DFT results

Q: What does MS2 give for In2PSb (P3m1, trigonal) (at 3 GPa)?
A: The density of states N(E) averaged over approximately EF ± 0.2 eV is 0.023 states/eV per atom.

Task: estimate the GFN1-xTB (tight binding) result for 4H-carborundum (+0.5% uniaxial strain along [0001]).
Answer: elastic strain energy 0.372 meV/atom and uniaxial stress (tension positive) 2.131 GPa

Q: What does r2SCAN give for weberite-type Y3TaO7 (C2221, orthorhombic)?
A: The me* is 1.18 mₑ.

Q: What does PET-OMat-S (machine-learned potential) give for RbWO3 (Pm-3m, cubic)?
A: The mean atomic volume is 13 Å^3/atom.

Task: estimate the GFN1-xTB (tight binding) result for HfSi4C5 (R3m) (remark: without LO-TO splitting).
Answer: highest optical phonon frequency at Γ 854 cm-1

Q: What does r2SCAN give for YAlSi2O7 (C2)?
A: The me* is 0.52 mₑ.

Q: What does PBEsol give for CoAl3 (P-6m2)?
A: The density of states N(E) averaged over approximately EF ± 0.2 eV is 0.598 states/eV per atom, the average Fermi velocity is 3.979 10⁵ m/s, the spin polarization near the Fermi level is -12.44 % and the maximum local spin moment is 0.455 Bohr magnetons.

In experiments on unstrained MnTe (NiAs type, P63/mmc), a = 4.132, c = 6.712 Å. In experiments on unstrained MnTe (hexagonal, P63/mmc), the density is 6 g/cm³ (298 K).
Q: What does PBEsol give for manganese(II) telluride (P63/mmc, hexagonal) (+1.5% biaxial strain in the (11-20) plane)?
A: The lattice parameter a is 4.007 Å, the unit-cell parameter c is 6.282 Å, the ρ_calc is 7.027 g/cm^3, the ⟨dNN⟩ is 2.777 Å, the minimum distance from Mn to its nearest neighbors is 2.777 Å and the d_max from Mn to its first coordination shell is 3.141 Å.

Q: What does CHGNet 0.3.0 (machine-learned potential) give for Mg5Zn2O7 (R-3m, rhombohedral) (-2.25% uniaxial strain along [11-20])?
A: The mean atomic volume is 10 Å^3/atom.

Q: What does PBEsol give for Sr4RhTaO8 (C2/m, monoclinic) (+4.5% shear strain between [100] and [010])?
A: The elastic strain energy is 5.265 meV/atom and the shear stress τ is 2.692 GPa.

Q: What does PBEsol give for Cd3SSe2 (P3m1, trigonal)?
A: The mean atomic volume is 27 Å^3/atom.

Q: What does PBEsol give for HfZrNi6 (P-6m2, hexagonal) (+2% uniaxial strain along [11-20])?
A: The density of states N(E) averaged over approximately EF ± 0.2 eV is 0.272 states/eV per atom.